First-principles data

At the MACE-MPA-0 (machine-learned potential) level, Pd2CoNiSn2Si2 [Pm] shows an arithmetic mean of the Voigt and Reuss shear moduli of 28.74 GPa and a Young's modulus (Voigt–Reuss–Hill average) of 78.91 GPa.
According to PET-OMat-S (machine-learned potential), Ti₂W₂CN [I4̄m2] has an arithmetic mean of the Voigt and Reuss shear moduli of 79.77 GPa, a Young's modulus (Voigt–Reuss–Hill average) of 211.7 GPa, a stiffness matrix element C11 of 415.7 GPa, a stiffness matrix element C12 of 147.9 GPa, a stiffness matrix element C13 of 136.2 GPa and a stiffness matrix element C33 of 234.8 GPa.
According to SevenNet-l3i5 (machine-learned potential), ScLuF₆ [P2/m] has an arithmetic mean of the Voigt and Reuss shear moduli of 41.56 GPa, a Young's modulus (Voigt–Reuss–Hill average) of 108.9 GPa, a Poisson's ratio (Hill) of 0.310, a longitudinal wave velocity of the polycrystalline aggregate of 5.352 km/s, a v_t (polycrystal) of 2.809 km/s and a Debye temperature derived from elastic moduli of 396.2 K.
At the PET-OMat-S (machine-learned potential) level, AuIn₄ [C2/m] shows an arithmetic mean of the Voigt and Reuss shear moduli of 7.39 GPa, a Young's modulus (Voigt–Reuss–Hill average) of 20.76 GPa, a Poisson's ratio (Hill) of 0.405, a longitudinal wave velocity of the polycrystalline aggregate of 2.361 km/s, a v_t (polycrystal) of 0.943 km/s and a Debye temperature derived from elastic moduli of 107.0 K.